First-principles data

At the DFT (r2SCAN) level, HfMoGe (space group Pnma) shows an E_f of -0.6 eV per atom.